DFT results

formula & space group & functional & result \\
\hline
trigonal Ba$_{2}$Cu$_{2}$FeF$_{11}$ & P3$_{2}$ & r²SCAN+U & nearest-neighbour Cu–F distance 1.88 Å; nearest-neighbour Fe–F distance 1.89 Å; nearest-neighbour Ba–F distance 2.65 Å \\
BaScNi4P4 & P4/mmm & r2SCAN & nearest-neighbour Ni–P distance 2.22 Å; nearest-neighbour Sc–P distance 2.91 Å; nearest-neighbour Ba–P distance 3.32 Å \\
MgIn6Sn5 & Cmmm & r2SCAN & nearest-neighbour Mg–Sn distance 3.21 Å; nearest-neighbour In–Sn distance 3.24 Å; nearest-neighbour Mg–In distance 3.26 Å; shortest Sn–Sn bond length 3.29 Å \\
trigonal Ce$_{2}$AmO$_{6}$ & P$\bar{3}$m1 & r2SCAN & nearest-neighbour Am–O distance 2.33 Å; nearest-neighbour Ce–O distance 2.34 Å \\
cubic LiNbRuSn & F$\bar{4}$3m & r2SCAN & nearest-neighbour Li–Nb distance 2.73 Å; nearest-neighbour Li–Sn distance 2.73 Å; nearest-neighbour Nb–Ru distance 2.73 Å \\
Sr3PuRe2N8 & P-3m1 & r2SCAN & nearest-neighbour Re–N distance 1.75 Å; nearest-neighbour Pu–N distance 2.27 Å; nearest-neighbour Sr–N distance 2.39 Å \\
cubic Sr$_{2}$NbWO$_{6}$ & Fm$\bar{3}$m & r²SCAN+U & nearest-neighbour Nb–O distance 1.98 Å; nearest-neighbour W–O distance 2.06 Å; nearest-neighbour Sr–O distance 2.86 Å \\
hexagonal LaZrNi$_{4}$Ga$_{2}$ & P$\bar{6}$m2 & r2SCAN & nearest-neighbour Ni–Ga distance 2.45 Å; nearest-neighbour Zr–Ni distance 2.55 Å; nearest-neighbour La–Ni distance 3.00 Å \\
triclinic CsTlFe$_{2}$Br$_{8}$ & P$\bar{1}$ & r²SCAN+U+rVV10 & nearest-neighbour Fe–Br distance 2.34 Å; nearest-neighbour Tl–Br distance 3.27 Å; nearest-neighbour Cs–Br distance 3.55 Å \\
orthorhombic CmRhIr & Imma & r2SCAN & shortest Ir–Ir bond length 2.67 Å; shortest Rh–Rh bond length 2.67 Å; nearest-neighbour distance d(Cm–Rh) 3.13 Å \\
orthorhombic PdAu$_{6}$Al & Amm2 & r2SCAN & nearest-neighbour Pd–Al distance 2.61 Å; nearest-neighbour Au–Al distance 2.77 Å; nearest-neighbour Pd–Au distance 2.81 Å; shortest Au–Au bond length 2.83 Å \\
triclinic CaMn$_{2}$O$_{4}$ & P$\bar{1}$ & r²SCAN+U & nearest-neighbour Mn–O distance 1.90 Å; nearest-neighbour Ca–O distance 2.35 Å \\